compound, system, method, number of gauche defects in the tails [per cell], mean molecule–substrate bond count [per molecule], average adsorbate–substrate bond length d(O–Ga) [Å]
clean GaN(10-10), "ordered monolayer of the carboxylic acid C11H5F17O2 (R-COOH → RCOO* + H*, R = 1H,1H,2H,2H-perfluorodecyl, H* on a surface anion), 2.43 × 10¹⁴ molecules/cm², 2 per cell", rev-vdW-DF2, 0, 2, 1.98